Calculated properties

Ag3Al3AuSb [Pmm2, No. 25] by PET-OMAD-S (machine-learned potential) => energy of formation -0.04 eV/atom
TiSi2 (titanium disilicide) [Fm-3m, No. 225] by LDA (remark: doubtful: it includes the strain energy of another functional's geometry) => energy of formation 0.08 eV/atom; vs measured: TiSi2 (Fddd): formation enthalpy -42.9 kcal/mol (298 K)